According to r2SCAN+rVV10, NaOsH2Br8 [C2/m] has a density of states effective mass for electrons of 3.5 m0, an effective DOS N_c (T = 300 K) of 1.6e+20 cm⁻³, a CB1–CB2 separation within the CBM spin channel of 0.11 eV, a m_h* of 1.4 m0, a valence band DOS mass of 2.5 m0 and a VB effective density of states at 300 K of 1e+20 cm⁻³.
At the r2SCAN+rVV10 level, Ca2PtGa intermetallic [R3m, #160] shows a DOS(E_F) of 0.59 per eV per atom.
At the HSE06 level, C11H13N5NiOS4 [P2_1, #4] shows a theoretical min. direct gap of 2.19 eV and a theoretical electronic band gap E_g with SOC included of 2.14 eV.
According to r2SCAN, Cu4Zn intermetallic [I4/m, #87] has a DOS(E_F) of 0.27 per eV per atom.
At the r2SCAN level, V3P2 [P4/m] shows a formation energy from the elements of -0.93 eV per atom.
At the r2SCAN level, YAg4Zn [C2/m] shows a ρλ figure of merit along the worst transport axis of 25.7 ×10⁻¹⁶ Ω m².
At the r2SCAN level, the chromium aluminum germanide Cr4Al13Ge4 [F-43m, #216] shows an intraband plasma frequency of 1.59 eV, an RMS Fermi velocity of 2.76 ×10⁵ m/s, a ρ·λ of 64.5 ×10⁻¹⁶ Ω m² and a spin polarisation of the current of 43 %.
According to r2SCAN, SrRu(PO4)2 [C2/m, #12] has an E above hull of 5 meV/atom, a cohesive energy of the solid of 5.48 eV per atom and a D_calc of 4.08 g cm⁻³.
According to r2SCAN+U shifted to the HSE06 gap, the sodium barium uranium chloride NaBaUCl6 [P-31c, #163] has a RI (long-wavelength limit) of 1.68, an ε_∞ of 2.81, a refractive index at 589 nm of 1.71, a Δn (long-wavelength limit) of 0.010, a Δn at 589 nm of 0.010 and an Abbe number V_d of 24.
According to r2SCAN, Na4Ce3SnS8 [R-3m] has a partial DOS of Ce 5d states at E_F per eV and Ce atom of 0.048, a partial DOS of Ce 4f states at E_F per eV and Ce atom of 4.79, a partial DOS of Sn 5s states at E_F per eV and Sn atom of 0.39, a partial DOS of Sn 5p states at E_F per eV and Sn atom of 0.005 and a partial DOS of S 3p states at E_F per eV and S atom of 0.086.
According to r2SCAN, the rubidium sodium technetium oxide RbNaTcO4 [I-4, #82] has a m_e* of 4.30 m0.
According to r2SCAN, Ce2Pt2Cd intermetallic [P4/mbm, #127] has a theoretical band gap of 0.00 eV.